DFT results

Crystal & Space group & Case & Functional & ΔE$_{sub}$ [eV] \\
\hline
VWCr$_{2}$ & P4/mmm & hafnium atom occupying a tungsten lattice site (Hf$_{\mathrm{W}}$), substitution level 1/8 & PET-OMat-S (machine-learned potential) & 0.89 \\